DFT results

| Crystal | Symmetry | Case | Method | Result |
|---|---|---|---|---|
| NaCl-type CHf (001) surface | - | 9.3 Å thick | DFT (PBE) | electronic DOS in a window of about ±0.2 eV centered on the Fermi energy 0.150 states/eV per atom |
| Zr2Co2BiSb | P-4m2 | - | DFT-LDA | calculated electronic band gap 1.02 eV |